formula	symmetry	case	method	remark	result
Co2Ni2AlIn3	I4mm	-	r2SCAN meta-GGA	-	near-Fermi-level density of states (DOS, window half-width ≈ 0.4 eV) 0.426 states/eV per atom; spin polarization near E<sub>F</sub> -11.71 %; largest local spin magnetic moment μ<sub>spin</sub> 1.077 Bohr magnetons
thorite (ThSiO<sub>4</sub>)	-	neutral oxygen vacancy defect (VO), 36-atom host supercell, chemical potentials taken from the elemental phases	DFT (PBEsol)	-	formation energy 5.95 eV
In<sub>3</sub>Ga<sub>3</sub>Se<sub>5</sub>Te	Cm	nanosheet, 2 ML	PBE0@PBE	doubtful	VBM depth below vacuum 5.97 eV
WMoS<sub>2</sub>Se<sub>2</sub>	P3m1	neutral sulfur vacancy defect (VS) (site 4 of 4), 36-atom host supercell, chemical potentials taken from the elemental phases	DFT (PBE)	doubtful: it includes the strain energy of another functional's geometry	formation energy 3.11 eV
Ta2NbVO10	Pm	-	HSE06 hybrid DFT	-	calculated band-gap energy 2.95 eV
CoGe	Pm-3m	(110) slab, film 8.2 angstroms in thickness	DFT (PBEsol)	-	near-Fermi-level density of states (DOS, window half-width ≈ 0.2 eV) 0.824 states/eV per atom; spin polarization near E<sub>F</sub> 5.12 %; largest local spin magnetic moment μ<sub>spin</sub> 0.329 Bohr magnetons
Bi<sub>2</sub>Sb<sub>2</sub>SeTe<sub>5</sub>	Pm	nanosheet, 2 ML	PBE+D3(BJ)	-	mean nearest-neighbour distance 3.028 Å; thickness excluding van der Waals radii 17.50 Å; mean layer spacing 10.04 Å
ordered Ge<sub>0.5</sub>Si<sub>0.5</sub>O<sub>2</sub>	C222<sub>1</sub>	-	DFT-LDA	-	cell volume per atom 12.5 A^3/atom